* UCoAs2 (P4/nmm, tetragonal): r²SCAN unscreened plasma energy of the conduction electrons 3.62 eV, minimum Drude plasma frequency over polarization directions 1.31 eV, lowest plasmon energy 17.60 eV, solar absorptance at zero transmittance 47 %, VLT (10 nm film) 25 %, width of the energy range where the principal components of Re ε differ in sign 0.00 eV